Formula & Symmetry & Case & Theory & Result \\
\hline
VSn$_{2}$TaTe$_{7}$Se & Pm & under 2 GPa pressure & rev-vdW-DF2 & density of states within about 0.4 eV of the Fermi energy 0.524 states/eV per atom \\
SnPt$_{3}$Te$_{8}$ & P2/m & - & r2SCAN meta-GGA & density of states within about 0.4 eV of the Fermi energy 0.314 states/eV per atom \\
Ti$_{3}$W$_{2}$Rh & I4/mmm & 67% unlike-species pairs, I4/mmm ordering & OFR2 & density of states within about 0.4 eV of the Fermi energy 0.940 states/eV per atom \\
ordered SnS$_{1.25}$Se$_{0.5}$Te$_{0.25}$ & P3m1 & - & rev-vdW-DF2 & density of states within about 0.4 eV of the Fermi energy 0.189 states/eV per atom \\
ZnFeO$_{2}$ & Pmmm & - & DFT (PBEsol) & density of states within about 0.4 eV of the Fermi energy 0.685 states/eV per atom; G$_{Hill}$ 55.23 GPa; VRH Young's modulus 150.6 GPa; Γ-point frequency of the computational cell's topmost phonon branch 475.0 1/cm; max. atomic spin moment m$_{s}$ 3.375 μB; polycrystalline Poisson's ratio ν (Hill average) 0.364 \\
ordered Ta$_{0.5}$Nb$_{0.5}$S$_{2}$ & P-3m1 & +2% (0001) biaxial strain & SCAN+rVV10 & density of states within about 0.4 eV of the Fermi energy 0.682 states/eV per atom \\
TiPt$_{3}$S$_{3}$Se$_{5}$ & P3m1 & - & DFT-LDA & density of states within about 0.4 eV of the Fermi energy 0.323 states/eV per atom \\
Al$_{2}$BN$_{2}$As & P3m1 & - & DFT (PBEsol) & density of states within about 0.4 eV of the Fermi energy 0.100 states/eV per atom \\